Computed values

- elemental silicon, gold–hydrogen defect pair (Au_Si–H_i), charge 0, spin 1, about Cs symmetry, nucleus: Si with 4 Si at 2.35 to 2.36 Å, 3.77 Å from the atom with the most spin, mean of 2 alike: hybrid DFT (HSE06) (remark: the ground state is unsure; the isotropic part lacks core polarization) principal ²⁹Si hyperfine value (smallest in size) -7.25 MHz, principal ²⁹Si hyperfine value (middle in size) -7.63 MHz, principal ²⁹Si hyperfine value (largest in size) -14.2 MHz
- β-trisilicon tetranitride, arsenic replacing silicon, charge -2, spin 1/2, about C1 symmetry, nucleus: Si with 4 N at 1.70 to 1.75 Å, 2.7 Å from the atom with the most spin: hybrid DFT (HSE06) (remark: this charge is never the stable one; the isotropic part lacks core polarization) principal ²⁹Si hyperfine value (smallest in size) -11.9 MHz, principal ²⁹Si hyperfine value (middle in size) -12.7 MHz, principal ²⁹Si hyperfine value (largest in size) -16.5 MHz
- 4H-carborundum, vacancy–oxygen defect pair (V_Si–O_i), 4H polytype, charge +1, spin 1/2, on the hexagonal site of Si, about Cs symmetry, nucleus: Si with 4 C at 1.84 to 1.89 Å, 1.84 Å from the atom with the most spin, mean of 3 alike: hybrid DFT (HSE06) (remark: a lower, rearranged state exists; the isotropic part lacks core polarization) principal ²⁹Si hyperfine value (smallest in size) 31.0 MHz, principal ²⁹Si hyperfine value (middle in size) 31.3 MHz, principal ²⁹Si hyperfine value (largest in size) 33.4 MHz
- quartz (silicon(IV) oxide) (No. 154), interstitial silicon, charge +3, spin 1/2, about C1 symmetry, nucleus: Si with 4 O at 1.58 to 1.79 Å, part of the defect, 3.64 Å from the atom with the most spin: hybrid DFT (HSE06) (remark: this charge is never the stable one; the isotropic part lacks core polarization) principal ²⁹Si hyperfine value (smallest in size) -7.25 MHz, principal ²⁹Si hyperfine value (middle in size) -7.93 MHz, principal ²⁹Si hyperfine value (largest in size) -11.1 MHz